Simulation summary

FeB-type TiSi, Mg_Ti defect, 25% Mg substitution | DFT-LDA | DOS near EF (about ±0.4 eV) 0.561 states/eV per atom
Ti4N4SO in Cm, C substituting for N (site 1 of 2), 1 in 12 | GGA-PBE | lattice parameter a 5.998 angstrom | lattice parameter b 10.69 angstrom | unit-cell parameter c 5.422 angstrom | ⟨d⟩ from the doped site to its 3 NNs 2.015 angstrom | relative change in volume per atom 1.373 %
orthorhombic NbCrP(001) slab in Pnma, film 3.7 angstroms in thickness | GGA-PBE | electron work function 4.1 eV
monoclinic La2Mn3Ir3Ge4 in P2/m, In_Ge defect, 25% In substitution | GGA-PBEsol | lattice parameter a 5.503 angstrom | lattice parameter b 7.933 angstrom | unit-cell parameter c 5.503 angstrom | ⟨d⟩ from the doped site to its 6 NNs 2.631 angstrom | relative change in volume per atom 4.343 %